Compound; Symmetry; Case; Method; Remark; Result
CdTi4N3; P63/mmc; -; r2SCAN; -; compression modulus 190 GPa
zircon-type VHoO₄; -; -; r2SCAN; -; "modulus of rigidity 56 GPa; Young's modulus 149 GPa"
Sc₁₅LiC₈; P3m1; Li as a dilute alloying solute; r2SCAN; -; "dopant solution energy 1.37 eV; dissolution energy per dopant atom at saturation 1.37 eV; dopant relaxation volume 0.1 Å^3; binding energy of the impurity-vacancy pair 0.38 eV"
Rh₆Ni₅; P1̄; -; r2SCAN+rVV10; -; formation energy 0.0 eV/atom
CdCN₂; R3̄m; -; RPA on RPBE's orbitals, for r2SCAN's lowest face; -; surface energy γ (RPA) 0.47 J/m^2
SnHgTl₂Te₄(1 1 0) surface; I4̄2m; -; r2SCAN+rVV10; -; surface energy γ 0.3 J/m^2
Al₃Co₃Si₄(1 1 1) surface; Im3̄m; -; RPBE; -; "RPBE ΔE_ads(*O) -1.34 eV; RPBE ΔE_ads(*N) -0.75 eV; ΔE_N* − ΔE_O* (RPBE) 0.582 eV"
Ag₃₂WY₃₁; Im3̄m; -; r2SCAN; the magnetic order is undecided; total magnetic moment per atom 0.0 Bohr magnetons per atom
GaZn₇La₂; P4mm; -; r2SCAN; -; "mass per unit volume 6.90 g cm⁻³; energy relative to competing phases 5 meV/atom; cohesion energy 2.53 eV/atom; density of states at the Fermi level 0.54 per eV per atom"
HfZr4TiSi4; P4/m; (211) surface; r2SCAN; -; work function 3.8 eV
InZn₂Ca; Pmma; -; r2SCAN; -; total magnetic moment per atom 0.0 Bohr magnetons per atom
Ti₇HfN₈; Fm3̄m; -; r2SCAN; -; "elongation of the equilibrium morphology 1; flatness of the Wulff polyhedron 1; surface energy weighted by Wulff facet area fractions 1.489 J/m^2; E_f of a 5 nm nanoparticle -1.797 eV/atom"
spinel In₂CdSe₄; -; -; r2SCAN; -; "modulus of rigidity 19 GPa; Young's modulus 52 GPa"
NbYN₂; P6₃/mmc; -; HSE06; -; average volume per atom 12 Å^3/atom
Sn₂Cd₂SbP₃; C2; -; G0W0 with spin-orbit coupling; -; computed energy band gap 0.7 eV
InBiO₃; R3c; -; r2SCAN+rVV10; -; "mass per unit volume 8.67 g cm⁻³; energy relative to competing phases 25 meV/atom; cohesion energy 4.32 eV/atom"
SnK₂P₂; Ibam; gap: HSE06, wavelength: 589, thickness: 500; r2SCAN+rVV10 with independent particles and HSE06's gap, at 589 nm; -; "refractive index at 589 nm (for photon energies below the direct gap) 2.66; birefringence Δn at 589 nm for a photon energy below the direct gap 0.369"
MoMg₃O₆; R3; -; r2SCAN; -; formation energy -2.6 eV/atom
InPdSb; P4₂/mmc; -; r2SCAN; -; formation energy -0.4 eV/atom
GaPt₅Mn; P4/mmm; -; r2SCAN; -; computed energy band gap 0.0 eV
Mg2HgTe3; Cc; neutral Mg vacancy; r2SCAN; -; change in total supercell magnetisation on introducing a vacancy 0.00 μB
Ta₂BaO₆; Fm3̄m; -; HSE06; -; formation energy -3.0 eV/atom
Ni7Si3; C2/m; -; RPBE; -; RPBE ΔE_ads(*N) 0.35 eV
Ni₂CaSiP; P4/nmm; -; r2SCAN; -; "mass per unit volume 5.02 g cm⁻³; energy relative to competing phases 12 meV/atom; cohesion energy 4.71 eV/atom; density of states at the Fermi level 0.53 per eV per atom"
Y₄Ca₃S₈; C2/m; -; r2SCAN; -; total magnetic moment per atom 0.0 Bohr magnetons per atom
MnFeGa2; I4/mmm; -; r2SCAN; -; formation energy -0.2 eV/atom
rutile SnO2; P42/mnm; N on O's site; the study of a defect in DD-RSH-CAM (with r2SCAN's lattice and size correction); -; "EC − ED (DD-RSH-CAM) 3.87 eV; EA − E_VBM of the defect (DD-RSH-CAM) 3.74 eV; DD-RSH-CAM depth of the defect's deepest level from the nearer band edge 0.41 eV"
211 MAX phase AlZr₂C; -; -; r2SCAN; -; "elongation of the equilibrium morphology 1.15; flatness of the Wulff polyhedron 1; Wulff area ratio A_{hkl}/A_total for the dominant form 42.3 %; surface energy weighted by Wulff facet area fractions 1.87 J/m^2; E_f of a 5 nm nanoparticle -0.485 eV/atom; Wulff shape sphericity Ψ 0.94"
Tb2PtAl4Si2; I4/mmm; (001) surface; r2SCAN; -; surface energy γ 1.3 J/m^2
Zr₃₆Ge₁₈N₁₉; P6̄m2; spin-restricted; r2SCAN; -; "mass per unit volume 7.05 g cm⁻³; cohesion energy 6.25 eV/atom; density of states at the Fermi level 0.376 per eV per atom"
TaGe₂; Pnma; -; r2SCAN; -; formation energy -0.1 eV/atom
CdHg₂MgSe₄; I4̄2m; Ag in an interstitial position; a hydrogen-like model (on r2SCAN+rVV10's band mass); a hydrogen-like estimate; "donor depth below Ec 0.01 eV; depth of the deepest CTL from the closest band edge 0.01 eV"